r²SCAN predicts that cubic K2PbCuCl6 [Fm-3m, cubic] (pressure: 1.5 GPa) (remark: doubtful) has an electronic density of states near the Fermi level (within about 0.2 eV) of 0.158 states/eV per atom.

MACE-MPA-0 (machine-learned potential) gives rhombohedral YAlN2 [R-3m, rhombohedral] a bulk modulus B_0 of 186 GPa.

GGA-PBEsol gives tetragonal GaSc4N5 [I4/m, tetragonal] a hole effective mass (harmonic mean over directions) of 0.384 m_e, a Voigt–Reuss–Hill shear modulus of 141.3 GPa, a Hill-averaged Young's modulus of 346.7 GPa, an elastic modulus C11 of 381.0 GPa and an elastic modulus C12 of 132.7 GPa.

PBE+U gives orthorhombic YAgV2O6 [Pmn21, orthorhombic] a ΔE_f of -2.5 eV atom⁻¹.

SCAN gives hexagonal indium monoantimonide [P63/mmc, hexagonal] a Fermi-level density of states of 0.505 states/eV per atom and a mean magnitude of the group velocity on the Fermi surface of 8.910 10⁵ m/s.

GGA-PBE predicts that GeSc2Se2Te2 [Imm2] (-3% uniaxial strain along [001]) has a strain energy of 8.211 meV/atom and a uniaxial stress (+ tensile, − compressive) of -3.510 GPa.

r²SCAN predicts that monoclinic hafnium(IV) silicate [P2, monoclinic] has a conduction-band effective mass of 0.58 m_e.

AM05 gives trigonal SnSi5 [P3m1, trigonal] ((0001) biaxial strain, ε_∥ = +2.4%, ε_⊥ = 0) a computed band gap E_g of 0.2 eV.

GFN1-xTB (tight binding) gives trigonal W3PtS2Se6 [P3m1, trigonal] an electronic density of states near the Fermi level (within about 0.4 eV) of 0.217 states/eV per atom.

HSE06 predicts that GeTi3O8 [Immm] has a computed lowest direct bandgap of 3.051 eV.

TPSS gives hcp iridium [P63/mmc, hexagonal] (pressure: 5 GPa) an electronic density of states near the Fermi level (within about 0.2 eV) of 1.158 states/eV per atom.

r²SCAN predicts that rhombohedral Fe2CoNi [R-3m, rhombohedral] has an electronic density of states near the Fermi level (within about 0.2 eV) of 0.864 states/eV per atom, a mean magnitude of the group velocity on the Fermi surface of 3.278 10⁵ m/s, a DOS spin polarization near E_F of -70.57 % and a largest on-site spin moment of 2.786 Bohr magnetons.

r²SCAN gives rhombohedral Bi2RuAlO6 [R-3, rhombohedral] an electronic density of states near the Fermi level (within about 0.2 eV) of 0.414 states/eV per atom, a DOS spin polarization near E_F of -99.93 % and a largest on-site spin moment of 0.750 Bohr magnetons.

GGA-PBEsol predicts that FeB-type HfSi [Pnma] has an electronic density of states near the Fermi level (within about 0.2 eV) of 0.217 states/eV per atom.

LDA gives rhombohedral BiGaSe2Te [R3m, rhombohedral] an average volume per atom of 26 Å³ per atom.

SevenNet-l3i5 (machine-learned potential) predicts that orthorhombic stannous sulfide [Pnma, orthorhombic] (+2% uniaxial deformation along [001], cell otherwise fixed) has a lowest zone-centre optic mode frequency (negative when imaginary) of 23.82 cm-1.